First-principles data

Crystal, Space group, Theory, Result, experiment
BiBr6Cs2Na, I4/m, "r2SCAN, of the electrons alone", linear birefringence 0.007; refr. index 1.834, -
ErO6Sc3, I212121, DFT-r2SCAN, formation energy per atom -3.9 eV per atom, -
Ir2S3, R-3c, DFT-r2SCAN, net magnetic moment μ 0.0 μB/atom, -
LaIr3B2, P6/mmm, r2SCAN+rVV10, "spin polarization of the current (negative for minority spin) 0.0 %; RMS Fermi velocity vF,rms 5.23 10⁵ m/s; lowest Drude plasma frequency in any crystal direction 3.47 eV; resistivity–mean free path product 17.6 10⁻¹⁶ Ω m²; ρλ along the best axis 11.7 10⁻¹⁶ Ω m²; resistivity × electron MFP, worst axis 23.5 10⁻¹⁶ Ω m²", -
Pd2AgHg, I4/mmm, PBEsol with the coupling to phonons, Sommerfeld constant γ 2.58 mJ/(mol K²), -
BCIn2Ti4, P-3m1, DFT-r2SCAN, D_calc 5.91 g/cm^3; atomization energy per atom 5.29 eV per atom; DOS at EF 0.477 per eV per atom, -
Sr2Cu6P5, I4/mmm, r2SCAN+rVV10, "ħω_p (largest principal component) 3.33 eV; plasma frequency anisotropy (ωp,max − ωp,min) 0.70 eV", -
CsAg3Re4O16, C2, DFT-r2SCAN, net magnetic moment μ 0.0 μB/atom, -
Cl4InKZn, Pnma, r2SCAN+rVV10, formation energy per atom -1.6 eV per atom, -
β-O2Re, -, DFT-r2SCAN, formation energy per atom -1.6 eV per atom, "formation enthalpy -449 kJ/mol (orthorhombic, 298 K)"
Au3CaGe, P4/nmm, "r2SCAN, from the optical spectrum", Drude plasma energy ħω_p 4.75 eV, -
Na2S, R3m, "r2SCAN, for one domain at 0 K", absolute c-axis piezoelectric strain coefficient d33 25.8 pC/N, -
BaCaO2, R-3m, r2SCANh, calculated Eg (direct) 3.80 eV; D_calc 5.05 g/cm^3, -
HfSnTh, P4/nmm, PBEsol with the coupling to phonons, Sommerfeld constant γ 7.26 mJ/(mol K²), -
Na4Li2W3O12, C2/c, DFT-r2SCAN, D_calc 5.63 g/cm^3; decomposition energy ΔEd (compound minus competing phases) 43 meV per atom; atomization energy per atom 5.44 eV per atom, -
Hf2S, P-3m1, DFT-PBEsol, electrical resistivity at 300 K 22 μΩ·cm, -